[DFT-r2SCAN] SiC [P63mc], B4 structure, fully relaxed (pure) shear in the (0001)[1-100] system: length of the most stretched Si–C bond at 0% shear strain = 1.897 Å, length of the most stretched Si–C bond at 1.4% shear strain = 1.897 Å, length of the most stretched Si–C bond at 3.5% shear strain = 1.898 Å, length of the most stretched Si–C bond at 7% shear strain = 1.901 Å, length of the most stretched Si–C bond at 10.5% shear strain = 1.907 Å, length of the most stretched Si–C bond at 14% shear strain = 1.915 Å